Simulation summary

r²SCAN+rVV10 predicts that the bismuth ruthenium oxide BiRu2O5 (space group P-1) has a density of 8.44 g/cm³, an energy above competing phases of 32 meV/atom, a cohesive energy of 4.97 eV/atom and a states at Fermi level of 0.16 per eV per atom. HSE gives Fe2GeO5 (space group Ima2) a largest atomic moment of 3.72 μB, a magnetisation of 0.00 T and a lead of parallel spins over the best other order of -258 meV per magnetic atom.